{"formula": "Ti4InGaC2", "sg": "P-6m2", "xc": "DFT (r2SCAN)", "worst-axis resistivity scaling figure of merit ρ_0 × λ [×10⁻¹⁶ Ω m²]": 73.6}